{"compound": "MgAu6Ag", "space_group": "No. 187", "system": "neutral H at an interstitial site (H_i), 24-atom simulation cell", "method": "HSEsol", "mean density of states in a window of roughly ±0.4 eV centred on E_F [states/eV per atom]": 0.249}
{"compound": "RuCo2Cu", "space_group": "No. 160", "system": "Mn substituting for Co (Mn_Co) (site 4 of 4), 25% Mn doping", "method": "optB88-vdW", "mean density of states in a window of roughly ±0.4 eV centred on E_F [states/eV per atom]": 1.276, "degree of spin polarisation around E_F [%]": -20.05, "total spin moment per cell [Bohr magnetons]": 5.633, "largest on-site spin moment [Bohr magnetons]": 1.605}